crystal  system  method  remark  initial-state O 1s binding energy relative to the average for oxygen in the defect-free film [eV]  initial-state O 1s core-level shift (CLS) from the same atom's binding energy in the pristine structure [eV]
a-In–Ga–Zn–O with cation ratio In:Ga:Zn = 5:1:6  O atom (bonded to 2 In and 1 Zn; to 2 In and 2 Zn without the defect; 2.27 Å from the defect) at an O vacancy (charge 0; the missing O was bonded to 1 In, 1 Ga and 1 Zn; nearest metals Zn at 1.5 Å, Ga at 1.7 Å, In at 2.7 Å, Zn at 3.2 Å and Zn at 3.4 Å)  r²SCAN  not checked against measurements; a learned potential made the glass; it may ionize in a larger cell; with the core hole its sign may differ  -0.54  -0.05